r2SCAN+rVV10 run on SnO (Pmn21) finished: shear modulus = 15 GPa, Young's modulus = 37 GPa
PBEsol run on Nb₂RuB₂ (P4/mnc) finished: shear modulus = 159 GPa, Young's modulus = 404 GPa
r²SCAN run on Ba2PtTe (Fm-3m) finished: shear modulus = 13 GPa, Young's modulus = 34 GPa
r²SCAN run on LaMgRu (C2/m) finished: shear modulus = 21 GPa, Young's modulus = 56 GPa
r²SCAN run on Ag₄CuF₅ (I4/m) finished: shear modulus = 24 GPa, Young's modulus = 64 GPa
r²SCAN run on Zr2NbSi2 (P4/mbm) finished: shear modulus = 111 GPa, Young's modulus = 270 GPa
r²SCAN run on Y₃Co₂Ga₉ (Immm) finished: shear modulus = 69 GPa, Young's modulus = 167 GPa
r²SCAN run on Mg2GeO4 (Pnma) finished: shear modulus = 74 GPa, Young's modulus = 186 GPa; vs measured: shear modulus 72 GPa (olivine, single crystal, 298 K, isotropic average)
r²SCAN run on Pm₃Ag₂ (P4/mmm) finished: shear modulus = 22 GPa, Young's modulus = 59 GPa
r²SCAN run on Sr₂(PO₄)I (P2₁/c) finished: shear modulus = 18 GPa, Young's modulus = 46 GPa
r²SCAN run on Zr4BN (Imma) finished: shear modulus = 63 GPa, Young's modulus = 163 GPa
r2SCAN+rVV10 run on CaHgPb (P6₃mc) finished: shear modulus = 24 GPa, Young's modulus = 61 GPa
PBEsol run on La16MnCu15Sb32 (I-42m) finished: shear modulus = 34 GPa, Young's modulus = 88 GPa
PBEsol run on B2 YZn finished: shear modulus = 33 GPa, Young's modulus = 84 GPa
PBEsol run on LaZn₃Ge (Cmcm) finished: shear modulus = 43 GPa, Young's modulus = 111 GPa
r2SCAN+rVV10 run on ordered Hf₀.₂₅Ti₀.₇₅ (P6₃/mmc) finished: shear modulus = 54 GPa, Young's modulus = 140 GPa
r²SCAN run on CaMgGa₃ (I4̄m2) finished: shear modulus = 41 GPa, Young's modulus = 100 GPa
r²SCAN run on Li₄TeO₅ (P1̄) finished: shear modulus = 59 GPa, Young's modulus = 144 GPa
r2SCAN+rVV10 run on BaAgTeF (P4/nmm) finished: shear modulus = 18 GPa, Young's modulus = 49 GPa
r2SCAN+rVV10 run on La₅NiAu₂ (Pbam) finished: shear modulus = 13 GPa, Young's modulus = 35 GPa
r²SCAN run on B20 CrSi finished: shear modulus = 113 GPa, Young's modulus = 274 GPa; vs measured: Young's modulus 269.78 GPa
r²SCAN run on CaRh₄Bi₁₂ (Im3̄) finished: shear modulus = 34 GPa, Young's modulus = 90 GPa
r²SCAN run on Si₂BAs (R3m) finished: shear modulus = 86 GPa, Young's modulus = 203 GPa
r²SCAN run on Ce₄Ni₃Pt (Pmm2) finished: shear modulus = 13 GPa, Young's modulus = 36 GPa
r²SCAN run on CoNi₂ (Immm) finished: shear modulus = 102 GPa, Young's modulus = 266 GPa
r²SCAN run on Sr₃InO (Pm3̄m) finished: shear modulus = 30 GPa, Young's modulus = 72 GPa
r²SCAN run on CaAg (Cmcm) finished: shear modulus = 15 GPa, Young's modulus = 40 GPa
r2SCAN+rVV10 run on Y₆Sb₅Te (C2/m) finished: shear modulus = 42 GPa, Young's modulus = 105 GPa
r2SCAN+U run on Na4Ni5O10 (P-1) finished: shear modulus = 70 GPa, Young's modulus = 175 GPa
r²SCAN run on NdMoBO6 (P21/c) finished: shear modulus = 40 GPa, Young's modulus = 103 GPa
r²SCAN run on Tb2Er3Ge4 (P21/c) finished: shear modulus = 40 GPa, Young's modulus = 102 GPa
r²SCAN run on TmNiIr (Imma) finished: shear modulus = 70 GPa, Young's modulus = 186 GPa